Simulation summary

According to DFT (r2SCAN), C substituting for Si at the metastable form of the coincidence interface of Si-terminated NiSi2(111) with O-terminated α-quartz SiO2(0001) (most stable site, solute coverage 1 atom per 0.88 nm², 7:4 coincidence cell, 19.1° rotation, SiO2 strained 2.4% and 2.4%) (remark: an idealized interface, with no sites tried inside the SiO2; the partner has distorted; the clean interface may be only metastable) has a distance from the C solute to the nearest Si atom of 1.88 angstrom, a distance from the C solute to the nearest Ni atom of 2.25 angstrom, an atoms-in-molecules (AIM) charge of the C solute atom of -2.31 e and a Voronoi atomic volume of segregated C of 12.5 Å^3.